Computed values

Se2 Te1 Zn3 (space group No. 9), As_Te, 16.7% As | r2SCAN | lattice constant a: 7.107 Å | unit cell dimension b: 12.26 Å | unit cell dimension c: 7.086 Å | ⟨d⟩ from the doped site to its 4 NNs: 2.400 Å | per-atom volume change ΔV/V0: -1.444 %
scheelite-type yttrium orthovanadate, O_i⁰, 24-atom cell | r2SCAN | displacement d_max of the most displaced host atom: 0.581 Å
Ag1 Bi1 Cu1 O3 (space group No. 7) | SevenNet-0 (machine-learned potential) | Debye temperature from elastic constants: 203.7 K
Al6 Ir1 Ni1 Ru4 (space group No. 99), Ru_Al⁰ (site 2 of 6), 48-atom cell, from the pure elements | PBEsol | formation energy E_f: 2.7 eV
Hf1 Te6 Ti1 Zr1 (space group No. 156), Y_Hf, 1 in 4 | rVV10 | N(E) within ~0.4 eV of EF: 0.403 states/eV per atom
CoGe (cobalt monogermanide) (space group No. 62), (001) surface, 6.0 Å film | PBEsol | work function: 4.7 eV
Ge1 Ni3 Pd2 Si3 (space group No. 38) | PET-OMat-S (machine-learned potential) | formation enthalpy: -0.4 eV per atom
Cr1 Ni4(001) surface (space group No. 87), 5.2 Å film | MACE-MPA-0 (machine-learned potential) | surface formation energy: 2.5 J/m^2